We ran r2SCAN+rVV10 on the reaction Zn-O + H2O → Zn-OH + H-O of one molecule with one Zn-O bond in ZnSnO3 in non-crystalline form (at one 2.01 Å bond picked for a low transition state, with the attacked Zn bonded to 4 O, and the leaving O to 2 Sn and 1 Zn at angles of 98° and 132° to the bond, before the molecule comes) (remark: a learned potential made the glass) and found that its net atomic charge on the attacked Zn (Bader) is 1.34 e and its net atomic charge of the leaving O from Bader analysis is -1.28 e.
When the ligand transfer F* + SiF2Cl2 → Cl* + SiF3Cl, which hands Cl to a top La atom (originally bonded to 9 F) on LaF3(0001) (1.33 nm² cell) is calculated with rev-vdW-DF2//r2SCAN+rVV10 (remark: not checked against measurements), the lowest bound-state energy found, referenced to the separated reactants is -1.19 eV.
When a Mg atom occupying a Si lattice site complexed with a C atom occupying a Si lattice site (Mg_Si–C_Si) in beta-silicon nitride (charge -1, spin 1/2, about C1 symmetry, nucleus: N with 2 Si at 1.68 Å and 1 Mg at 1.97 Å, 2.59 Å from the atom with the most spin) is calculated with DFT-HSE06, the isotropic part of the nitrogen-14 hyperfine tensor is 23.6 MHz, the axial part b of the ¹⁴N hyperfine interaction (A∥ = a_iso + 2b) is 13.0 MHz, the CQ(¹⁴N) is -1.94 MHz, the asymmetry parameter η is 0.19, the site spin magnetisation (Voronoi-cell integration) is 0.246 electrons and the s-orbital spin population in the atom's PAW sphere is 0.011 electrons.
When solid Sr(C12H26O6)(hfac)2 (C12H26O6 has SMILES COCCOCCOCCOCCOCCOC) (molecular crystal, space group C2/c, Z = 4 in the primitive cell, hypothetical structure based on the Ba analogue) is calculated with r2SCAN-D4//rev-vdW-DF2 (remark: the same calculation in rev-vdW-DF2 missed its lab check on differences between like compounds), the static-lattice sublimation energy is 137.5 kJ mol⁻¹, the subl. enthalpy (298 K, ΔE_static − 2RT approximation) is 132.5 kJ mol⁻¹ and the D4 dispersion contribution to the static sublimation energy is 91.3 kJ mol⁻¹.
When a vacant Ga site complexed with a Si atom occupying a Ga lattice site (Va_Ga–Si_Ga) in GaN (gallium nitride) (most stable configuration of each charge state) is calculated with DD-r2SCAN (remark: not checked against measurements), the relaxation volume at charge -2, Fermi level at the top of the valence band is -2.2 Å³, the charge-state -2 relaxation volume, Fermi level pinned to the conduction band edge is -14.3 Å³, the linear strain dependence of the formation energy under in-plane biaxial tension on (001), defect charge -2, Fermi level pinned at the valence band edge is 62 meV/%, the dE_f/dε for uniaxial stress ∥ [100] (ε > 0 in tension, q = -2, EF = E_VBM, min. over orientations) is -4 meV/% and the strain coefficient of the formation energy (tension positive) for uniaxial loading along [100] with free lateral relaxation, most positive over orientations, charge -2, Fermi level at EV is 35 meV/%.
We ran r2SCAN+rVV10 on the reaction Ga(CH3)3(g) → Ga(CH3)2* + CH3* (dissociative adsorption; Ga(CH3)2 goes to the Bi atom and CH3 to the Ga atom) at two bonded surface atoms (bare Ga and bare Bi) on clean GaAs(110) (1.35 nm² cell) and found that its new Ga-Bi bond length in the product is 2.97 Å and its new C-Ga bond length in the product is 1.97 Å.
When gaseous Cu(dmap)2 (name: bis(1-dimethylamino-2-propoxo)copper) is calculated with binary-encounter-Bethe (BEB) theory on G0W0 levels//ωB97X-D3(BJ) (remark: not checked against measurements), the maximum total EI cross section is 40.6 Å² and the position of the maximum in the electron ionisation cross-section is 83 eV.
When a Ba atom occupying an In lattice site (Ba_In) in cubic indium(III) oxide (-1 charge state, on the S6 indium site) is calculated with DFT-r2SCAN, the on-site force constant of Ba along the softest direction is 4.8 eV/Å², the on-site force constant of Ba along the intermediate principal axis is 14.1 eV/Å² and the maximum principal value of the onsite force-constant tensor Φii of the barium atom is 14.1 eV/Å².